Simulation summary

1. OH adlayer on the Al/Ru-terminated RuAl(110) surface, periodic surface cell of 1.01 square nanometres: r2SCAN+rVV10//rev-vdW-DF2 (remark: not checked against measurements; the surface itself rearranges; at best metastable in rev-vdW-DF2; lies above a mixture of thinner and denser layers in rev-vdW-DF2; the slab's lower magnetic state isn't used) E_f per adsorbate at 11.8 nm⁻² (average, referenced to H2O(g) and H2(g)) -0.77 eV
2. an adlayer of MeCp on Al-terminated D023-ZrAl3(110), 2.45 nm² cell: optB88-vdW//rev-vdW-DF2 (remark: not checked against measurements; lies above a mixture of thinner and denser layers in rev-vdW-DF2) E_f per adsorbate at 3.3 nm⁻² (average, referenced to CH4(g) and H2(g)) 5.52 eV
3. Ni2Al3(10-11)-Al surface carrying an atomic O adlayer, periodic surface cell of 1.21 square nanometres: optB88-vdW//rev-vdW-DF2 (remark: not checked against measurements; the surface itself rearranges) adlayer formation energy per adsorbate at 6.6/nm², with gas-phase O2 as the reference state -4.67 eV, adlayer formation energy per adsorbate at 12.4/nm², with gas-phase O2 as the reference state -4.61 eV
4. layer of Rh adatoms on the Rh(100) surface, periodic surface cell of 1.16 square nanometres: rev-vdW-DF2 (remark: not checked against measurements; at best metastable in rev-vdW-DF2; lies above a mixture of thinner and denser layers in rev-vdW-DF2) average formation energy per adsorbate with respect to solid Rh, 15.5 adsorbates/nm² 0.16 eV
5. CH3O-covered Al/Cu-terminated η2-CuAl(001) surface (axes b < c < a), periodic surface cell of 1.23 square nanometres: rev-vdW-DF2 (remark: not checked against measurements; the surface itself rearranges; may be far too high, as forms that rebuild the surface were set aside) coverage-dependent average formation energy per adsorbate, θ = 8.9 nm⁻², relative to CH4, H2O and H2 in the gas phase -0.12 eV, coverage-dependent average formation energy per adsorbate, θ = 9.7 nm⁻², relative to CH4, H2O and H2 in the gas phase 0.05 eV
6. θ-CuAl2(101) (Al/Cu termination) with an OH adlayer, periodic surface cell of 1.41 square nanometres: optB88-vdW//rev-vdW-DF2 (remark: not checked against measurements; the surface itself rearranges; at best metastable in rev-vdW-DF2; lies above a mixture of thinner and denser layers in rev-vdW-DF2; may be far too high, as forms that rebuild the surface were set aside) E_f per adsorbate at 10.7 nm⁻² (average, referenced to H2O(g) and H2(g)) -1.38 eV, E_f per adsorbate at 11.4 nm⁻² (average, referenced to H2O(g) and H2(g)) -1.35 eV